DFT results

formula; case; theory; remark; Bader charge q of the zirconium atom [e]; summed ligand Bader charge [e]; Δz(Zr), outward positive [angstrom]; minimum Zr-surface bond length [angstrom]; number of bonds anchoring the zirconium atom to the surface that remain
(100) crystal plane of beta-phase ZrF₄, as a surface; top Zr atom (originally bonded to 6 F) carrying 1 acac (the surface has 1 F fewer), simulation cell with a 1.54 nm² cross-section parallel to the surface; r2SCAN+rVV10; -; 2.85; -0.49; 0.03; 2.07; 5
fluorinated monoclinic ZrO2(-111), with 18.0 F per nm²; top Zr atom (originally bonded to already come out onto the surface, 6.4 Å from its site, and has 6 F) carrying 3 OCH3 (the surface has 3 F fewer), in a rebuilt form of the surface, 1.33 nm² cell; r2SCAN+rVV10; "includes a rearrangement of the surface; the surface has many rebuilt forms, and lower ones may exist; the surface is metastable, as it has a lower form"; 2.71; -1.71; -2.68; 2.05; 5